Simulation summary

Formula & Case & Functional & Remark & Layer-9-to-layer-3 segregation energy, inter-row position, negative values favour segregation [eV] \\
\hline
H-passivated Si(001)-(2×1) with +3.0% biaxial in-plane strain & neutral S atom on Si's site, 2.51 nm² surface cell & HSE06-D3(BJ)//r²SCAN+rVV10 & r2SCAN+rVV10 missed its lab check; includes a rearrangement of the surface; may include the trapping of the dopant's carrier & 0.08 \\